| Formula | Space group | Theory | Remark | ΔE_f [eV atom⁻¹] | expt. |
|---|---|---|---|---|---|
| low-temperature 4H-strontium manganite | - | DFT (PBEsol) | not the ground state | -2.39 | - |
| GaBS2 | P-6m2, no. 187 | DFT (LDA) | - | -0.44 | - |
| CuCo3 | Cmmm | DFT (PBE) | - | 0.12 | - |
| cubic perovskite magnesium metastannate | - | DFT (PBE) | - | -1.48 | - |
| CsPdCrF6 | Imma, no. 74 | PBE+U | - | -2.56 | - |
| Au3In | P-3m1, no. 164 | DFT (r2SCAN) | doubtful: it includes the strain energy of another functional's geometry | -0.02 | - |
| rock-salt HgS | Fm-3m | PBE+D3(BJ) | - | -0.13 | HgS (phase not stated): formation enthalpy = -58.2 kJ/mol (298 K) |
| InSbSTe2 | R3m, no. 160 | PET-OMat-S+D3(BJ) (machine-learned potential) | - | -0.23 | - |
| Eu2Ru5Si9 | I4/mmm, no. 139 | PBE+U | - | -0.33 | - |
| Sb2AsPF | C2/m, no. 12 | PBE+D3(BJ) | - | -0.46 | - |
| PtNi3Sn2Si2 | Pm, no. 6 | DFT (PBEsol) | doubtful: it includes the strain energy of another functional's geometry | -0.45 | - |
| CdHgZnTe3 | P3m1, no. 156 | DFT (PBE) | - | -0.33 | - |